With ωB97X-D3(BJ), we obtain for gaseous InH2(PH3)⁻ (singlet, anion of: dihydrido(phosphine)indium) a Hirshfeld charge on the In atom of -0.40 e, a least positive Hirshfeld charge on one lone H on the central In of -0.28 e, a most positive Hirshfeld charge on one lone H on the central In of -0.26 e and a Hirshfeld charge on the phosphine ligand of -0.07 e.
With r2SCAN on HSE06 geometries, we obtain for a C substitutional on N (C_N) in sinoite (Si2N2O) (charge 0, spin 1/2, about C1 symmetry, nucleus: C with 3 Si at 1.80 to 1.81 Å, part of the defect and with the most spin) (remark: in a test radical the isotropic part was over 25% off the all-electron value) an isotropic ¹³C hyperfine coupling a of 108 MHz and an axial ¹³C hyperfine coupling b (A∥ = a + 2b) of 67.5 MHz.
Calculations on the HfI4···cyclo[OSiH2OSiH2] reactant complex leading to Hf(OSiH2OSiH2I)I3 in the gas phase (singlet; second reactant: a molecular model of a siloxane ring of two Si; surface modeled: silica) with ωB97X-D3(BJ) yield a Si-I distance (bond that the reaction forms) of 3.36 Å and a Si-I Mayer bond order (bond that the reaction forms) of 0.14.
With RPBE, we obtain for a Si dangling bond back-bonded to two O atoms and one Si atom near the SiO2/Si0.75Ge0.25(110) interface (Si0.75Ge0.25 strained to Si) (1.4 Å into the amorphous SiO2 from interface 1, total charge 0, reaction: Si• + H2O → Si-OH + H) (remark: one path at one site in one model; the released atom ends up bonded, not free; an end point may not be fully relaxed; the path dips below its start; not checked against measurements) an energy of the initial state relative to the neutral dangling bond alone and H2O in the gas of 0.35 eV.
Calculations on the reaction Hf-N-H* + TaCl5 → Hf-N-TaCl4* + HCl (next cycle's ligand exchange; following N-H* + HfCl4 → N-HfCl3* + HCl and then N-HfCl3* + NH3 → N-HfCl2(NH2)* + HCl and then N-HfCl2(NH2)* + NH3 → N-HfCl(NH2)2* + HCl and then N-HfCl(NH2)2* + NH3 → N-Hf(NH2)3* + HCl; the grafted Hf is bonded to one N and two NH2 of the surface) on β-Si3N4(0001), surface coverage 6.0 NH2 nm⁻² and 6.0 NH nm⁻² (surface cell area 1.50 nm²) with HSE06-D3(BJ)//r2SCAN+rVV10 (remark: r2SCAN+rVV10 missed its lab check on barriers; a higher saddle may lie on the way) yield a transition-state energy (relative to the separated reactants) of -2.12 eV and a reverse barrier (from the adsorbed products) of 0.69 eV.
With rev-vdW-DF2//r2SCAN+rVV10, we obtain for the reaction O-H* + InCp → O-In* + CpH (InCp = (cyclopentadienyl)indium) on amorphous SiO2 with 4.1 OH per nm² (1.45 nm² cell) (remark: not checked against measurements; one patch of a glass that a learned potential made; the slab has a lower form) a reaction energy (from the separated reactants to the adsorbed products) of -0.55 eV, a reaction energy (from the separated reactants to the separated products) of -0.01 eV and a desorption energy of the gaseous product of 0.55 eV.
With rev-vdW-DF2, we obtain for the CHCHCHCCHCHO/Ir(111) adsorption system a net Bader charge on the adsorbate of -0.69 e, a work function change on adsorption (one adsorbate per 1.03 nm²) of -1.21 eV and a highest harmonic wavenumber of the adsorbate of 2992 cm-1.
With a collision-limit estimate on PBE0-D3(BJ), we obtain for the gas-phase reaction InH2(OH) → InH(OH) + H (remark: not checked against measurements) a log10 of an upper bound on the high-pressure rate constant in s⁻¹ (200 °C) of -14.1, a log10 of an upper bound on the high-pressure rate constant in s⁻¹ (300 °C) of -8.7 and a log10 of an upper bound on the high-pressure rate constant in s⁻¹ (400 °C) of -5.0.